Simulation summary

Calculations on Li8In3 in R-3m with r2SCAN+rVV10, from the optical spectrum yield a plasma energy of the free electrons of 5.91 eV.
With r2SCAN, from the optical spectrum, we obtain for tetragonal Ta2Ni9Cu in No. 123 a plasma energy of the free electrons of 2.54 eV.
With r2SCAN, from the optical spectrum, we obtain for K5(CN2)3 in Im-3m a plasma energy of the free electrons of 0.90 eV.
Calculations on hexagonal CaAuP in No. 194 (wavelength: 633, thickness: 10) with PBEsol, from the optical spectrum yield a plasma energy of the free electrons of 1.56 eV.
With r2SCAN, from the optical spectrum, we obtain for rhombohedral Y3Cu2Al7 in No. 166 a plasma energy of the free electrons of 3.82 eV.
Calculations on monoclinic Nb2Cr2C3 in No. 12 with r2SCAN, from the optical spectrum yield a plasma energy of the free electrons of 2.71 eV.
Calculations on orthorhombic Pr2Cu5Al5 in No. 47 with r2SCAN, from the optical spectrum yield a plasma energy of the free electrons of 3.86 eV.
With r2SCAN, from the optical spectrum, we obtain for tetragonal Au4Si in No. 121 a plasma energy of the free electrons of 3.54 eV.